Simulation summary

HfZr2CN2 (I4mm) was studied in DFT (LDA), where its density of states within about 0.2 eV of the Fermi energy equals 0.265 states/eV per atom.

Within DFT (r2SCAN), BaCd₂S₃ (Cmmm, orthorhombic) (P = 4 GPa) is found to have a density of states within about 0.2 eV of the Fermi energy of 0.054 states/eV per atom.

Pd2Ga (P-62m) (on the lattice of Ag2Ga) was studied in DFT (r2SCAN), where its density of states within about 0.2 eV of the Fermi energy equals 0.439 states/eV per atom.

Within DFT (PBEsol), SnGeSi3 (R3m) (+2% biaxial strain in the (0001) plane, other dimensions held) is found to have a density of states within about 0.2 eV of the Fermi energy of 0.058 states/eV per atom, an energy difference ΔE with respect to the unstrained lattice of 9.367 meV per atom and a mean in-plane normal stress in the tension-positive convention of 3.229 GPa.

Within DFT (LDA), KCu₂PBr (I4mm, tetragonal) (P = 2 GPa) is found to have a density of states within about 0.2 eV of the Fermi energy of 0.254 states/eV per atom.

Within WC, BiSi₃ (Im3̄m, cubic) is found to have a density of states within about 0.2 eV of the Fermi energy of 0.543 states/eV per atom.

TaNi₃ (Fm3̄m, cubic) was studied in revPBE, where its density of states within about 0.2 eV of the Fermi energy equals 1.161 states/eV per atom and its mean Fermi velocity ⟨v_F⟩ equals 2.545 10⁵ m/s.

Within DFT (PBEsol), V₂MnSi (Fm3̄m, cubic) (using the Mo₂MnSi cell parameters) (remark: doubtful) is found to have a density of states within about 0.2 eV of the Fermi energy of 1.218 states/eV per atom, a mean Fermi velocity ⟨v_F⟩ of 2.331 10⁵ m/s, a spin polarization near E_F of -25.26 % and a maximum local spin moment of 1.970 μ_B.

Within DFT (PBE), PdNiGe (P6₃/mmc, hexagonal) is found to have a density of states within about 0.2 eV of the Fermi energy of 0.560 states/eV per atom.

ZrNbN₂ (P4/mmm, tetragonal) was studied in LAK, where its density of states within about 0.2 eV of the Fermi energy equals 0.433 states/eV per atom and its mean Fermi velocity ⟨v_F⟩ equals 8.319 10⁵ m/s.

Within DFT (PBE), Tl₆GaSb (P6̄m2, hexagonal) is found to have a density of states within about 0.2 eV of the Fermi energy of 0.460 states/eV per atom.

Na₂TaNbP₄ (C2/m, monoclinic) was studied in DFT (PBE), where its density of states within about 0.2 eV of the Fermi energy equals 0.348 states/eV per atom.

Within DFT (PBEsol), ordered PtGe₀.₅Si₀.₅ (P2₁/m, monoclinic) (under biaxial strain of +1% in the (001) plane, other dimensions fixed) is found to have a density of states within about 0.2 eV of the Fermi energy of 0.256 states/eV per atom, an energy difference ΔE with respect to the unstrained lattice of 3.168 meV per atom and a mean in-plane normal stress in the tension-positive convention of 3.822 GPa.

Within DFT (PBEsol), AlMoGeN (P-6m2) (at 1.5 GPa) is found to have a density of states within about 0.2 eV of the Fermi energy of 0.508 states/eV per atom.

CoNiIn (P3m1, trigonal) (under biaxial strain of +3% in the (0001) plane) was studied in DFT (PBE), where its density of states within about 0.2 eV of the Fermi energy equals 1.042 states/eV per atom, its spin polarization near E_F equals -50.12 % and its maximum local spin moment equals 1.110 μ_B.

Nb2W3C2N3 (P-6m2) was studied in RPBE, where its density of states within about 0.2 eV of the Fermi energy equals 0.266 states/eV per atom.

FeCo2Ni (P4/mmm) was studied in DFT (PBE), where its density of states within about 0.2 eV of the Fermi energy equals 0.911 states/eV per atom, its mean Fermi velocity ⟨v_F⟩ equals 3.105 10⁵ m/s, its spin polarization near E_F equals -65.90 %, its maximum local spin moment equals 2.675 μ_B, its direction-averaged Drude plasma frequency equals 6.253 eV and its intraband plasma energy for polarisation parallel to the basal plane equals 6.164 eV.

An atomically thin sheet of NbMoS₃Se (uniaxial strain of +0.75% parallel to the shortest primitive vector) was studied in rev-vdW-DF2, where its density of states within about 0.2 eV of the Fermi energy equals 0.469 states/eV per atom.

Within DFT (LDA), Ge₂SbAuTe₅ (P3m1, trigonal) (under biaxial strain of +2% in the (0001) plane) is found to have a density of states within about 0.2 eV of the Fermi energy of 0.630 states/eV per atom.

RuAl₂Co (Fm3̄m, cubic) (P = 10 GPa) was studied in DFT (r2SCAN), where its density of states within about 0.2 eV of the Fermi energy equals 0.349 states/eV per atom and its mean Fermi velocity ⟨v_F⟩ equals 6.461 10⁵ m/s.

B32 LiZn was studied in DFT (PBEsol), where its density of states within about 0.2 eV of the Fermi energy equals 0.304 states/eV per atom, its mean Fermi velocity ⟨v_F⟩ equals 10.15 10⁵ m/s, its Voigt–Reuss–Hill shear modulus equals 30.32 GPa, its E_Hill equals 75.32 GPa, its single-crystal elastic constant C11 equals 66.25 GPa and its single-crystal elastic constant C12 equals 39.85 GPa.

MnPt₂CoB₂ (Cm, monoclinic) (under biaxial strain of +3.6% in the (001) plane) was studied in DFT (PBEsol), where its density of states within about 0.2 eV of the Fermi energy equals 0.730 states/eV per atom, its spin polarization near E_F equals -31.36 %, its maximum local spin moment equals 3.079 μ_B, its energy difference ΔE with respect to the unstrained lattice equals 19.04 meV per atom and its mean in-plane normal stress in the tension-positive convention equals 8.236 GPa.

Within DFT (PBEsol), NdAuAl (P6₃/mmc, hexagonal) is found to have a density of states within about 0.2 eV of the Fermi energy of 2.345 states/eV per atom, a spin polarization near E_F of 73.96 % and a maximum local spin moment of 3.067 μ_B.

Within DFT (PBEsol), CoAuSi₂As₂ (R3m, rhombohedral) is found to have a density of states within about 0.2 eV of the Fermi energy of 0.588 states/eV per atom.